At the ωB97M-V/SMD//B3LYP-D4 level, the aqueous-phase oxidation of SiHF-Si at its Si-Si bond (edge site, H-passivated Si10 cluster, (100) model) by peracetic acid with HF (3 additional explicit water molecules, 1 M preassociated etchant, stepwise oxidation) (remark: this method missed its lab check) shows a relative electronic energy of the pre-reactive complex (separated reactants set to zero) of -36.3 kJ mol⁻¹, an electronic energy of TS1 (Si–O bond formation and H transfer) relative to the separated reactants of -14.0 kJ mol⁻¹, an Eel(adduct intermediate) − Eel(separated reactants) of -20.5 kJ mol⁻¹, an electronic energy of transition state 2 with respect to the isolated reactants, Si-O formation, Si-Si cleavage, O-O cleavage and H transfer of 10.3 kJ mol⁻¹ and an electronic energy of the product complex relative to the isolated reactants of -545.1 kJ mol⁻¹. According to GGA-PBEsol, antipolar orthorhombic (Pbca) Hf0.5Zr0.5O2 with S on 1.56% of the anion sites (stress-free, one quasi-random Hf16Zr16O63S cell) (remark: not checked against measurements) has a calculated band-gap energy (counting any defect levels) of 3.18 eV.